Crystal	Space group	Functional	B0 [GPa]
NaLa₆Pb	#123	GGA-PBEsol	32